Calculated properties

When the initial uptake of RuO4 after the inhibitor butanal (100 Pa; a layer with a one-molecule gap in each cell wherever it stays) on clean Ru(0001) compared with amorphous SiO2 with an OH density of 4.1 nm⁻² (precursor partial pressure 10 Pa) is calculated with transition-state theory on optB88-vdW//r²SCAN+rVV10 (no better than guessing on published processes) (remark: r2SCAN+rVV10 missed its lab check on sticking probabilities; first steps on ideal surfaces, not a film's selectivity; one patch of a glass that a learned potential made; the limits are for a further step that takes 1 s or no time; the slab has a lower form; this approach missed its lab check on selectivity; uptake on Ru(0001) may be too high), the lower limit of log10 of the uptake rate on Ru(0001) over that on SiO2 (150 °C) is 10.1, the lower limit of log10 of the uptake rate on Ru(0001) over that on SiO2 (250 °C) is 9.0, the lower limit of log10 of the uptake rate on Ru(0001) over that on SiO2 (350 °C) is 8.2, the upper limit of log10 of the uptake rate on Ru(0001) over that on SiO2 (150 °C) is 22.2, the upper limit of log10 of the uptake rate on Ru(0001) over that on SiO2 (250 °C) is 21.1 and the upper limit of log10 of the uptake rate on Ru(0001) over that on SiO2 (350 °C) is 20.3.

When the reaction Hf(NMe2)4 → Hf(NMe2)3* + NMe2* (Hf(NMe2)4 = tetrakis(dimethylamido)hafnium) at a full inhibitor layer of 1-octanethiol (bound by OctSH → C8H17S* + ½ H2; 6.1 per nm²) on clean copper (111) surface (1.48 nm² supercell, gas pressure 10 Pa) is calculated with transition-state theory on r²SCAN+rVV10 (remark: not checked against measurements; a structure isn't fully relaxed; a surface atom is drawn up, over an unknown barrier; from a constrained structure, not a true saddle; its electronic state is in doubt; with estimated vibrations), the Arrhenius activation energy of the reaction from the adsorbed state (250 °C) is 4.21 eV, the log10 of the prefactor of the reaction from the adsorbed state in s⁻¹ (250 °C) is 9.9, the log10 of the rate constant of the reaction from the adsorbed state in s⁻¹ (250 °C) is -30.6 and the log10 of the reaction probability per collision (250 °C) is -46.1.

When one Ne atom on free-standing graphene with a divacancy whose 4 rim atoms are replaced by O is calculated with transition-state theory on r²SCAN+rVV10 (remark: not checked against measurements; rough, by a factor of ten or more; no tunnelling), the log10 of the rate of crossing the barrier through the sheet in s⁻¹ (per opening, from the gas at 1 bar, 25 °C) is -38.3, the log10 of the prefactor for crossing the barrier through the sheet in s⁻¹ (per opening, from the gas at 1 bar, 25 °C) is 5.4, the log10 of the rate of crossing the barrier through the sheet in s⁻¹ (per opening, from the gas at 1 bar, 400 °C) is -13.7 and the log10 of the prefactor for crossing the barrier through the sheet in s⁻¹ (per opening, from the gas at 1 bar, 400 °C) is 5.7.

When the V_Ni–N complex in NiSi (Pnma) (N coordinated by 3 Si and 1 Ni) is calculated with DFT (r2SCAN) (remark: rough, from a coarse k-mesh), the relaxation volume is 2.6 Å³.

When H2S adsorbed on bare monoclinic WO3(001) (coverage 0.92 per nm², intact) is calculated with HSE06-D3//r²SCAN+rVV10 (remark: not checked against measurements), the adsorption energy (negative if bound) is -0.90 eV.

We ran DD-RSH-CAM on interstitial N in HfO2 (Pca21) and found that its distance from the N atom to its nearest neighbour, O (charge +3) is 1.38 Å, its distance from the N atom to its nearest neighbour, O (charge +2) is 1.29 Å, its distance from the N atom to its nearest neighbour, O (charge +1) is 1.39 Å, its distance from the N atom to its nearest neighbour, O (charge 0) is 1.33 Å, its distance from the N atom to its nearest neighbour, O (charge -1) is 1.46 Å and its distance from the N atom to its nearest neighbour, Hf (charge -3) is 2.07 Å.

We ran PBE0-D3(BJ) on r²SCAN+rVV10 geometries on the reaction As-Se + H2O → As-OH + H-Se of one molecule with one As-Se bond in amorphous phase of As2Se3 (for one 2.52 Å As–Se bond chosen for its low-energy transition state, attacked As coordinated by 3 Se, leaving Se by 2 As, As–Se–As angle 87°) (remark: the same calculation in r2SCAN+rVV10 missed its lab check on reaction energies; a learned potential made the glass; includes a lasting rearrangement of the glass) and found that its reaction energy (from the free gas and the empty glass, negative if favourable) is 0.22 eV.

When an O atom (bonded to 1 In, 1 Ga and 1 Zn; 2.82 Å from the defect) at an O vacancy (charge +2; the missing O was bonded to 1 In, 1 Ga and 1 Zn; nearest metals In at 2.5 Å, Zn at 2.7 Å, Ga at 2.8 Å, Zn at 3.0 Å and In at 3.1 Å) in amorphous InGaZnO4 of low density (5.24 g/cm³) is calculated with LAK on r²SCAN geometries (remark: such values missed their lab check; a learned potential made the glass), the quadrupole coupling C_Q of ¹⁷O is 4.99 MHz.

We ran ωB97M-V//ωB97X-D3(BJ) on the gas-phase dissociative electron attachment e⁻ + Mg(NH2)(NEt2) → Mg(NEt2) + NH2⁻ (remark: not checked against measurements) and found that its thermochemical threshold energy at 0 K is 3.06 eV.

We ran DFT (r2SCAN) on a Ga atom (bonded to 5 O; 3.25 Å from the defect) at an O vacancy holding one H (charge -1; as H on metal; the missing O was bonded to 1 In, 1 Ga and 1 Zn; nearest metals Ga at 1.7 Å, In at 2.1 Å, Zn at 2.5 Å, Ga at 2.9 Å and Ga at 3.1 Å) in a-InGaZnO (In:Ga:Zn = 1:2:1) (remark: not checked against measurements; a learned potential made the glass; it may ionize in a larger cell; metals trap two of the electrons, and in HSE06 such forms are almost never as stable as charge +1; without the cell's charged background, about 0.2 eV higher per unit of positive charge; with the core hole its sign may differ) and found that its initial-state Ga 1s binding-energy shift (relative to its element's mean in the defect-free film) is 0.09 eV and its initial-state Ga 1s binding-energy shift (relative to the same atom without the defect) is 0.14 eV.

We ran transition-state theory on r²SCAN+rVV10 on the reaction B2H6 → B2H5* + H* on bare Si(100), with buckled dimers (p(2×2)) (1.18 nm² cell, gas at 10 Pa) (remark: this method missed its lab check on sticking probabilities; a lower path may exist; other bonds change too) and found that its Arrhenius activation energy of the reaction from the adsorbed state (250 °C) is 0.01 eV, its log10 of the prefactor of the reaction from the adsorbed state in s⁻¹ (250 °C) is 11.7, its log10 of the rate constant of the reaction from the adsorbed state in s⁻¹ (250 °C) is 11.6, its log10 of the reverse rate constant in s⁻¹ (250 °C) is -2.7 and its log10 of the forward rate per site in s⁻¹, ignoring the reverse reaction (250 °C) is 4.0.

We ran DFT (r2SCAN) on monoclinic (P21/c) Hf0.5Zr0.5O2 with Cd on 3.12% of the cation sites and compensating vacancies on 1.56% of the O sites (stress-free, one quasi-random Zr16Hf15CdO63 cell) (remark: not checked against measurements) and found that its mean optical permittivity is 4.67.